formula, symmetry, system, theory, density of states within about 0.4 eV of the Fermi level [states/eV per atom]
ordered Ga₀.₅Al₀.₅P₀.₅Sb₀.₅, "R3m, No. 160", "neutral antisite gallium on the phosphorus sublattice, 28-atom simulation cell", DFT (PBE), 0.217